Calculated properties

BaCa4Cd (space group P4/mmm) (+3% (001) biaxial strain) was studied in AM05, where its density of states within about 0.2 eV of the Fermi energy equals 1.004 states/eV per atom and its average in-plane normal stress (+ tensile, − compressive) equals 0.642 GPa.
Within HISS, Sr2Ir3Rh (space group R-3m) is found to have a density of states within about 0.2 eV of the Fermi energy of 0.519 states/eV per atom.
Within PET-MAD-S 1.6 (machine-learned potential), Ga2BN2P (space group Imm2) (ε_[001] = +2%, uniaxial) is found to have an E_strain of 3.414 meV/atom and a σ_uniaxial (tensile > 0) of 4.830 GPa.
Within DFT-LDA, YAsO3 (space group R3m) (on the lattice of InAsO3) is found to have a calculated VBM–CBM gap of 3.96 eV.
Within HSE, Mg2SiGeSe6 (space group R3) is found to have a volume per atom of 21.7 Å³ per atom.
Sn2SiGeSe6 (space group P21) was studied in mTASK, where its orientationally averaged effective hole mass (harmonic average) equals 0.678 m_e.
Sr2CdO3 (space group Imm2) was studied in r²SCAN, where its GH equals 56.63 GPa, its Young's modulus (Voigt–Reuss–Hill average) equals 142.9 GPa, its Poisson's ratio (Hill) equals 0.262, its polycrystalline longitudinal sound velocity equals 5.467 km/s and its S-wave velocity of the polycrystalline material equals 3.104 km/s.
Zn3STe2 (space group P63mc) was studied in r²SCAN, where its orientationally averaged effective hole mass (harmonic average) equals 0.292 m_e.
KAlSe2 (space group C2) was studied in r²SCAN, where its electron band mass equals 0.32 m_e.
Within HSE, MoIr3Al2 (space group P4/mmm) is found to have a calculated VBM–CBM gap of 0.00 eV.
Within HSE, HfPdAl2 (space group P4/mmm) (at the lattice parameters of HfPdGa2) is found to have a density of states within about 0.2 eV of the Fermi energy of 0.325 states/eV per atom and a Fermi velocity averaged over the Fermi surface of 7.632 10⁵ m/s.
Within MACE-MPA-0 (machine-learned potential), Na2MgSiTe4 (space group I-42m) is found to have a ΔEf of -0.63 eV/atom.